Computed values

Within hybrid DFT (HSE06), a N-on-Se substitution in Mg2OSe (space group No. 59) (remark: further charges may be stable) is found to have a transition level above valence band (0/-1) of 0.64 eV and a transition level below conduction band (0/-1) of 2.93 eV.

Within hybrid DFT (HSE06), the (1 1 0) ZrSiO4 surface (space group No. 141) (2 O termination above ZrSi, from the bulk band edges) is found to have an electron affinity of 2.80 eV.

the (0 0 1) K3Ta2S11 surface (space group No. 15) (KS (out of KS2) termination above S (out of KS2), K, 2 S, KS, Ta2S2, 2 S, 4 S, 2 S, Ta2S2, KS, 2 S, K, KS2, KS2 and K, from the bulk band edges) was studied in hybrid DFT (HSE06), where its electron affinity equals 2.74 eV.

A C-on-P substitution in RhSbP (space group No. 14) was studied in hybrid DFT (HSE06), where its transition level above valence band (0/-1) equals 0.00 eV and its transition level below conduction band (0/-1) equals 0.73 eV.